Computed values

vanadium(V) fluoride (VF5) (P21) was studied in r2SCAN+rVV10, where its hole mass along the b-axis equals 19 m₀ and its mh* at 15° from [101] equals 26 m₀.

The 121Sb Mössbauer spectrum of cadmium monoantimonide (CdSb) (Pbca) was studied in r2SCAN+rVV10, where its isomer shift (IS) at the Sb site relative to InSb equals -0.17 mm/s, its quadrupolar coupling constant at the Sb nucleus equals -8.97 mm/s, its electric field gradient (EFG) Vzz at antimony nuclei equals 20.5 ×10²¹ V/m² and its EFG asymmetry (Sb) equals 0.28.

HfBiSrKO6 (F-43m) was studied in r2SCAN shifted to the HSE06 gap, where its long-wavelength limit of the optical refractive index n∞ equals 2.01, its ε∞ equals 4.03, its n(589 nm) equals 2.06, its Abbe no. equals 24, its photon energy at which the direct absorption coefficient reaches 1 μm⁻¹ equals 4.14 eV and its calculated offset of the absorption onset above the band gap equals 0.91 eV.

Ge2SiAs3 (C2/m) was studied in r2SCAN+rVV10, where its mean Bader charge on germanium atoms equals 0.27 e, its mean Bader charge on silicon atoms equals 0.89 e and its mean Bader charge on arsenic atoms equals -0.48 e.

Sn3Ag2YSe6 (C2/m) was studied in r2SCAN+rVV10, where its nearest-neighbour Ag–Se distance equals 2.85 angstrom, its nearest-neighbour Y–Se distance equals 2.85 angstrom and its nearest-neighbour Sn–Se distance equals 2.89 angstrom.

Within HSE06, K5RbH6 (C2/m) is found to have a calculated min. direct gap of 4.36 eV and a calculated energy gap including spin-orbit interaction of 4.36 eV.

Within r2SCAN, ZnMn2V (P4/mmm) is found to have a total magnetic moment per atom of 0.00 Bohr magnetons per atom.

Within r2SCAN, CsPN2 (C2/c) is found to have a cell volume per atom of 19.8 Å^3/atom.

Within r2SCAN+rVV10, Tm2MgSe4 (Fd-3m) is found to have a bulk modulus K of 61 GPa.

Within r2SCAN, OsCaTl2O6 (C2/m) is found to have a n(Tl 6s) per atom summed over filled states of 1.8, a centre of gravity of the occupied Tl 6s states with respect to the top of the valence band of -3.39 eV, a n(Tl 6p) per atom summed over filled states of 0.5, a centre of gravity of the occupied Tl 6p states with respect to the top of the valence band of -3.36 eV, a n(Os 5d) per atom summed over filled states of 4.6 and a centre of gravity of the occupied Os 5d states with respect to the top of the valence band of -6.28 eV.

scheelite-type lithium scandium tetrafluoride was studied in r2SCAN shifted to the HSE06 gap, where its long-wavelength limit of the optical refractive index n∞ equals 1.52, its ε∞ equals 2.32, its n(589 nm) equals 1.53, its static electronic birefringence equals 0.006, its birefringence (λ = 589 nm) equals 0.006 and its Abbe no. equals 82.

CdInPuCl6 (P-31c) was studied in r2SCAN+U, where its n(Pu 5f) per atom summed over filled states equals 5.2, its centre of gravity of the occupied Pu 5f states with respect to the top of the valence band equals -0.58 eV, its n(Cl 3p) per atom summed over filled states equals 5.5 and its centre of gravity of the occupied Cl 3p states with respect to the top of the valence band equals -2.74 eV.

Ni2LaGeAs (P4/nmm) was studied in r2SCAN, where its spectral reflectance R(λ) at 450 nm equals 39 %, its spectral reflectance R(λ) at 550 nm equals 45 %, its spectral reflectance R(λ) at 633 nm equals 43 % and its spectral reflectance R(λ) at 650 nm equals 42 %.

Within r2SCAN+rVV10, Sr2GeSe2S2 (P21/m) is found to have a nearest-neighbour Ge–S distance of 2.21 angstrom, a nearest-neighbour Ge–Se distance of 2.33 angstrom and a nearest-neighbour Sr–S distance of 3.04 angstrom.

zinc selenite (ZnSeO3) (C2/m) was studied in r2SCAN+rVV10, where its E_form equals -1.18 eV atom⁻¹. When ZnSeO3 (β) is measured, the formation enthalpy is -652.7 kJ/mol, or -1.353 eV/atom (single crystal, 298.15 K, solution calorimetry).

Rh2Sr2As (C2/c) was studied in r2SCAN, where its electric field gradient (EFG) Vzz at strontium nuclei equals 8.97 ×10²¹ V/m², its EFG asymmetry (Sr) equals 0.91, its magnitude of e²qQ/h at the Sr site equals 66.1 MHz, its highest zero-field quadrupole resonance frequency of the Sr nuclei equals 10.2 MHz, its electric field gradient (EFG) Vzz at rhodium nuclei equals -10.8 ×10²¹ V/m² and its EFG asymmetry (Rh) equals 0.60.